According to DFT (r2SCAN), Sc at the Σ17 (530)[001] symmetric tilt grain boundary in bcc Mo (substituting for Mo, 3.46 solute atoms per nm²) has a shortest scandium-molybdenum distance of 2.80 Å, a nearest-neighbor Sc-Sc distance (shortest) of 3.15 Å, a Bader charge of the Sc solute of 1.42 e and a dilation normal to the GB plane relative to the clean GB of 0.17 Å.